DFT results

At the DFT-r2SCAN level, a Zn atom (bonded to 3 O; to 4 O without the defect; 3.02 Å from the defect) at an O vacancy (charge +2; the missing O was bonded to 1 In, 1 Ga and 2 Zn; nearest metals In at 2.4 Å, Zn at 2.4 Å, Ga at 2.6 Å, Zn at 3.0 Å and Zn at 3.2 Å) in amorphous InGaZnO$_{4}$ generated with a cooling rate of 270 K/ps (remark: such values missed their lab check; a learned potential made the glass) shows a ⁶⁷Zn NQCC (C_Q) of 51.9 MHz and a η$_{Q}$ of 0.52.

At the LAK on r²SCAN geometries level, a Zn atom (bonded to 3 O; to 4 O without the defect; 1.43 Å from the defect) at an O vacancy (charge 0; the missing O was bonded to 1 Ga and 3 Zn; nearest metals Zn at 1.4 Å, Zn at 1.6 Å, Zn at 2.0 Å, Ga at 2.5 Å and Zn at 2.9 Å) in amorphous In-Ga-Zn oxide (In:Ga:Zn = 1:3:6) (remark: such values missed their lab check; a learned potential made the glass) shows a ⁶⁷Zn NQCC (C_Q) of 17.2 MHz.

At the HSE06 on r²SCAN geometries level, a Zn atom (neighbours O at 1.89, 2.02 and 2.07 Å; H at 1.58 Å; nearest metal Zn at 2.86 Å; 1.58 Å from the defect) at interstitial H (charge -1; as H on metal; nearest metals Zn at 1.6 Å, Zn at 1.9 Å, Zn at 2.4 Å, Zn at 2.4 Å and Zn at 2.9 Å) in amorphous In-Zn-O with In:Zn = 1:5 (remark: such values missed their lab check; a learned potential made the glass; usually not the lowest form at this charge) shows a ⁶⁷Zn NQCC (C_Q) of -21.4 MHz and a η$_{Q}$ of 0.79.

At the LAK on r²SCAN geometries level, a Zn atom (bonded to 3 O; to 4 O without the defect; 2.65 Å from the defect) at an O vacancy (charge 0; the missing O was bonded to 2 Ga and 1 Zn; nearest metals Ga at 1.5 Å, Ga at 1.8 Å, Zn at 2.7 Å, Ga at 3.4 Å and Zn at 3.5 Å) in amorphous In-Ga-Zn oxide (In:Ga:Zn = 1:3:2) (remark: such values missed their lab check; a learned potential made the glass) shows a ⁶⁷Zn NQCC (C_Q) of 53.7 MHz.

At the DFT-r2SCAN level, a Zn atom (bonded to 4 O; 3.78 Å from the defect) at interstitial H (charge +1; as a hydroxyl; nearest metals Zn at 2.4 Å, Zn at 2.5 Å, In at 2.5 Å, Zn at 2.5 Å and Ga at 2.6 Å) in amorphous In-Ga-Zn oxide (In:Ga:Zn = 5:1:6) (remark: such values missed their lab check; a learned potential made the glass) shows a ⁶⁷Zn NQCC (C_Q) of -16.5 MHz and a η$_{Q}$ of 0.56.

According to HSE06 on r²SCAN geometries, a Zn atom (bonded to 4 O; 3.53 Å from the defect) at interstitial H (charge -1; as H on metal; nearest metals Zn at 1.7 Å, In at 1.9 Å, Ga at 2.9 Å, Zn at 3.4 Å and Zn at 3.5 Å) in In-Ga-Zn oxide (amorphous, 1:1:2 metal atomic ratio) (remark: such values missed their lab check; a learned potential made the glass; usually not the lowest form at this charge) has a ⁶⁷Zn NQCC (C_Q) of -13.2 MHz.

At the DFT-r2SCAN level, a Zn atom (bonded to 4 O; 3.01 Å from the defect) at an O vacancy holding one H (charge +1; as H on metal; the missing O was bonded to 1 Ga and 2 Zn; nearest metals Ga at 1.9 Å, Zn at 2.0 Å, Zn at 2.8 Å, Zn at 3.0 Å and Zn at 3.3 Å) in In-Ga-Zn oxide (amorphous, 2:1:1 metal atomic ratio) (remark: such values missed their lab check; a learned potential made the glass) shows a ⁶⁷Zn NQCC (C_Q) of -19.0 MHz and a η$_{Q}$ of 0.72.

At the HSE06 on r²SCAN geometries level, a Zn atom (neighbours O at 1.93, 1.96, 2.00 and 2.01 Å; nearest metal Zn at 2.79 Å; 2.26 Å from the defect) at an O vacancy (charge +2; the missing O was bonded to 1 In and 3 Zn; nearest metals Zn at 2.3 Å, Zn at 2.3 Å, Zn at 2.5 Å, In at 2.5 Å and Zn at 3.0 Å) in amorphous In-Zn-O with In:Zn = 1:1 (remark: such values missed their lab check; a learned potential made the glass) shows a ⁶⁷Zn NQCC (C_Q) of 34.8 MHz and a η$_{Q}$ of 0.23.